DFT results

- ordered PbSn₀.₅Si₀.₅Sb₂ (I-4, #82), 4.5 GPa: r2SCAN ΔV/V_0 -6.980 %
- Mg₄CuGa (I422, #97), 6 GPa: r2SCAN ΔV/V_0 -8.384 %
- La₂NiSnO₆ (P4/mmm, #123), 6 GPa: r2SCAN ΔV/V_0 -3.115 %
- TiNbPd₈ (P4/m, #83), 6 GPa: r2SCAN ΔV/V_0 -2.824 %